At the RPBE//r2SCAN+rVV10 level, the initially clean (10-10) surface of AlN after 6.5 N per nm² have each been replaced by 3 F (0.93 nm² surface cell) (remark: a rebuilt layer, which a real surface needn't reach) shows a shift of the vacuum level from the unmodified surface, relative to the potential deep in the slab of 1.94 eV.
At the RPBE//r2SCAN+rVV10 level, hydroxylated anatase TiO2 (001) slab, 4.7 terminal OH per nm², 1.6 OH per nm² replaced by Cl (1.28 nm² surface cell) shows a shift of the vacuum level from the unmodified surface, relative to the potential deep in the slab of 0.48 eV.
At the RPBE//r2SCAN+rVV10 level, amorphous SiO2 with OH (rearranged, 5.5 HCl adsorbed per nm²) (1.45 nm² surface cell) (remark: a rebuilt layer, which a real surface needn't reach; one patch of a glass that a learned potential made) shows a shift of the vacuum level from the unmodified surface, relative to the potential deep in the slab of 1.07 eV.
At the RPBE//r2SCAN+rVV10 level, H-terminated Si(110) (one H per top Si atom) with 6.4 H per nm² additionally adsorbed (1.25 nm² surface cell) (remark: a rebuilt layer, which a real surface needn't reach; r2SCAN+rVV10 missed its lab check on level shifts) shows a shift of the vacuum level from the unmodified surface, relative to the potential deep in the slab of 0.05 eV.
At the rev-vdW-DF2//r2SCAN+rVV10 level, a-Si3N4 with mixed NH2/NH termination (restructured, 3.4 NH2 groups/nm² exchanged for Br) (1.16 nm² surface cell) (remark: a rebuilt layer, which a real surface needn't reach; one patch of a glass that a learned potential made) shows a shift of the vacuum level from the unmodified surface, relative to the potential deep in the slab of 1.12 eV.
At the RPBE//r2SCAN+rVV10 level, monoclinic HfO2 (-111), hydroxylated to 2.3 terminal and 2.3 bridging OH per nm², with 0.8 HCl adsorbed per nm² (1.31 nm² surface cell) shows a shift of the vacuum level from the unmodified surface, relative to the potential deep in the slab of 0.25 eV.
According to r2SCAN+rVV10, Si0.5Ge0.5(100)-(2×1), with one H on each dimer atom, after adsorbing 0.8 HCl per nm² (1.23 nm² cell) (remark: a rebuilt layer, which a real surface needn't reach; one random arrangement of the alloy; this method missed its lab check on level shifts) has a shift of the vacuum level from the unmodified surface, relative to the potential deep in the slab of 0.19 eV.
According to rev-vdW-DF2//r2SCAN+rVV10, initially bare amorphous Al2O3, after replacing 0.9 O per nm² by 2 F each (1.11 nm² cell) (remark: a rebuilt layer, which a real surface needn't reach; one patch of a glass that a learned potential made; the slab may be too thin) has a shift of the vacuum level from the unmodified surface, relative to the potential deep in the slab of -0.07 eV.
At the HSE06//r2SCAN+rVV10 level, initially bare monoclinic ZrO2(-111), after adsorbing 10.5 HBr per nm² (1.33 nm² cell) (remark: a rebuilt layer, which a real surface needn't reach) shows a shift of the vacuum level from the unmodified surface, relative to the potential deep in the slab of 1.82 eV.
At the rev-vdW-DF2//r2SCAN+rVV10 level, 1L-MoS2 after S → 2 O exchange at 11.5 S sites per nm² (1.40 nm² surface cell) (remark: a rebuilt layer, which a real surface needn't reach) shows a shift of the vacuum level from the unmodified surface, relative to the potential deep in the slab of 0.60 eV.
At the HSE06//r2SCAN+rVV10 level, wurtzite ZnO(0001), hydroxylated at 5.6 bridging OH per nm², with F substituted for 0.9 OH per nm² (1.08 nm² surface cell) (remark: the polar slab has an unscreened field) shows a shift of the vacuum level from the unmodified surface, relative to the potential deep in the slab of 0.47 eV.
At the HSE06//r2SCAN+rVV10 level, the clean surface of amorphous InGaZnO4 following hydrogen adsorption to a coverage of 6.9 atoms/nm² (1.16 nm² surface cell) (remark: a rebuilt layer, which a real surface needn't reach; one patch of a glass that a learned potential made) shows a shift of the vacuum level from the unmodified surface, relative to the potential deep in the slab of -0.52 eV.
At the RPBE//r2SCAN+rVV10 level, initially bare rutile SnO2(110), after adsorbing 0.8 HCl per nm² (1.29 nm² cell) (remark: sensitive to the slab's thickness) shows a shift of the vacuum level from the unmodified surface, relative to the potential deep in the slab of 0.03 eV.
At the r2SCAN+rVV10 level, initially unpassivated, dimerized germanium (100) in the buckled p(2×2) structure, after adsorbing 1.6 bromine atoms per nm² (1.28 nm² surface cell) (remark: this method missed its lab check on level shifts) shows a shift of the vacuum level from the unmodified surface, relative to the potential deep in the slab of 0.46 eV.
At the r2SCAN+rVV10 level, initially bare bixbyite In2O3(111), after replacing 3.4 O per nm² by 2 Cl each (1.78 nm² cell) (remark: a rebuilt layer, which a real surface needn't reach) shows a shift of the vacuum level from the unmodified surface, relative to the potential deep in the slab of 0.73 eV.
According to r2SCAN+rVV10, initially bare MgO(100), after adsorbing 8.5 HCl per nm² (1.41 nm² cell) (remark: a rebuilt layer, which a real surface needn't reach) has a shift of the vacuum level from the unmodified surface, relative to the potential deep in the slab of 2.16 eV.